| Crystal | Space group | Functional | Transverse sound velocity vt of the polycrystalline aggregate [km/s] | Debye temperature derived from elastic moduli [K] |
|---|---|---|---|---|
| Al5P2Sb3 | R3m | PBEsol | 3.024 | 340.7 |
| CdHgZn2Te3Se | Pm | PBEsol | 1.682 | 181.5 |
| Mg2CdAg3Cu2 | C222 | SevenNet-l3i5 (machine-learned potential) | 1.589 | 208.3 |
| SrAgAl3Ga3 | P4mm | PET-OMAD-S (machine-learned potential) | 1.969 | 243.0 |
| Ce2Co3IrB4C2 | C222 | MACE-MPA-0 (machine-learned potential) | 2.866 | 425.9 |
| NbCrP | P-62m | PBEsol | 3.897 | 550.8 |
| Fe3SnGe | R-3m | PBEsol | 2.950 | 401.6 |
| La4PdPtN4 | Cmmm | SevenNet-l3i5 (machine-learned potential) | 2.239 | 283.8 |
| MnAg3Pt5 | Imm2 | PET-OMat-S (machine-learned potential) | 1.788 | 237.5 |
| In3Bi3Te2Se4 | P1 | GAM | 0.875 | 88.04 |
| YLuGe2O7 | C2 | MACE-MPA-0 (machine-learned potential) | 2.882 | 398.9 |
| Ag4In4Se3S5 | P1 | MACE-MPA-0 (machine-learned potential) | 1.617 | 181.3 |
| Ta4Os3Ru | C2 | PET-MAD-S 1.6 (machine-learned potential) | 2.252 | 297.5 |
| PdPt5Sn8 | P2/m | MACE-MPA-0 (machine-learned potential) | 1.582 | 189.9 |
| Ce4Cu4O4TeS3 | I4mm | SevenNet-0 (machine-learned potential) | 2.055 | 267.6 |
| Be3HgTe3S | R3m | HSE06 | 2.366 | 275.4 |